First-principles data

We ran DFT (PBEsol) on CsRbTe (F-43m) and found that its static dielectric constant ε_0 is 6.2.
When Zn6S3TeSe2 (C2) is calculated with DFT (PBEsol), the static dielectric constant ε_0 is 10.1.
When In5GaAl2O12 (P1) ((100)-plane biaxial strain: +3%, cell clamped out of plane) is calculated with DFT (PBEsol), the static dielectric constant ε_0 is 14.6.
We ran DFT (r2SCAN) on NaRb2TlCl6 (R-3) and found that its static dielectric constant ε_0 is 9.4.
We ran DFT (r2SCAN) on ordered Mg0.4Zn0.6Te (I-4m2) (uniaxial [110] strain of -0.75%) and found that its static dielectric constant ε_0 is 9.2.
When Ba3ZnO4 (R-3c) is calculated with r2SCAN+D4, the static dielectric constant ε_0 is 22.1.
When ZrMo2O8 (Pmn2_1) (uniaxial [010] strain of +1%) is calculated with DFT (r2SCAN), the static dielectric constant ε_0 is 11.7.
When AlNbO4 (C2/m) is measured, the static permittivity is 12 (ceramic, at microwave frequency). We ran AM05 on AlNbO4 (F-43m) and found that its static dielectric constant ε_0 is 3.8.
When ordered GaP0.5As0.5 (Pmc2_1) is calculated with DFT (PBEsol) (remark: doubtful), the static dielectric constant ε_0 is 13.5.
When Ca4AsSe2Cl (I4/mmm) is calculated with r2SCAN+D3(BJ), the static dielectric constant ε_0 is 11.5.
When ordered Mg0.4Zn0.6O (R3m) is calculated with DFT (r2SCAN), the static dielectric constant ε_0 is 7.5.
We ran DFT (PBEsol) on MgB2Se3S (Cm) and found that its static dielectric constant ε_0 is 13.3.
When Cs2Na2Mg4SbAs3 (I4mm) is calculated with DFT (r2SCAN), the static dielectric constant ε_0 is 12.1.
When Li2InGaSe4 (I-4) is calculated with DFT (PBEsol), the static dielectric constant ε_0 is 8.9.
Measurements on LaGaO3 (Pnma) find a static permittivity of 25 (distorted perovskite). We ran DFT (PBEsol) on orthorhombic LaGaO3 (Pnma) and found that its static dielectric constant ε_0 is 27.0.
When Rb3SbTe3 (R3m) is calculated with DFT (PBEsol) (remark: doubtful), the static dielectric constant ε_0 is 9.0.